Calculated properties

Task: estimate the SG4 result for CuMgAlSe3 (Cm).
Answer: computed bandgap energy 0.70 eV

Q: What does HSE06@PBE give for B4 MgSe (ε_[1-100] = -1.5%, uniaxial)?
A: The computed bandgap energy is 3.61 eV.
As measured, unstrained MgSe (zinc blende, F-43m) has a band gap of 4.05 eV (300 K).

Task: estimate the HSE06 hybrid DFT result for Al5BNP3As2 (Pm) ((100)-plane biaxial strain: -1%).
Answer: computed bandgap energy 0.53 eV

Task: estimate the DD-r²SCANH result for KGaPbS4 (I-4) (lattice parameters set to KGaSnS4 values).
Answer: computed bandgap energy 3.18 eV